Calculated properties

Crystal & Symmetry & Case & Functional & non-dissociative H2 adsorption energy with the r2SCAN functional [eV] \\
\hline
Th5InAs4 & R-3m & (10-110) surface & r2SCAN & -0.17 \\
NiCu5SnGe & Pm & (100) surface & r2SCAN & -0.14 \\
rhombohedral O6 Sc1 Y3 & R-3 & (21-34) face & r2SCAN & -0.14 \\
CsTa2WTeSe3S2 & Amm2 & (100) surface & r2SCAN & -0.07 \\
λ-Ta2O5 & Pbam & (010) face & r2SCAN & -0.13 \\
monoclinic Ba1 O2 Pb1 & C2/c & (11-2) face & r2SCAN & -0.07 \\
tetragonal Al1 Cu2 Ni1 & P4/mmm & (111) face & r2SCAN & -0.21 \\
C49 TiSi2 & - & (131) face & r2SCAN & -0.45 \\
hexagonal Bi1 Ge2 Ni5 & P6_3/mmc & (0001) face & r2SCAN & -0.64 \\
cubic Rh1 Sb1 Se1 & P2_13 & (100) face & r2SCAN & -0.50 \\